Calculated properties

HSE06 on r2SCAN geometries predicts that an O atom (bonded to 2 In and 1 Zn; 3.64 Å from the defect) at interstitial H (charge -1; as a hydroxyl; nearest metals Ga at 2.5 Å, Zn at 2.6 Å, Ga at 2.6 Å, In at 2.8 Å and Ga at 3.0 Å) in amorphous InGaZnO4 (cooled at 270 K/ps) (remark: such values missed their lab check; a learned potential made the glass; metals trap two of the electrons, and in HSE06 such forms are almost never as stable as charge +1; includes a lasting rearrangement of the glass; the sign means little, as η is near 1) has an oxygen-17 quadrupolar coupling C_Q of -5.59 MHz.

r2SCAN with semicore states gives an O atom (bonded to 1 In, 1 Ga and 2 Zn at 1.89 to 2.49 Å) in amorphous In-Ga-Zn oxide (In:Ga:Zn = 1:1:2) (defect-free, quenched sample 2) (remark: such values missed their lab check; a learned potential made the glass) an oxygen-17 quadrupolar coupling C_Q of 4.16 MHz.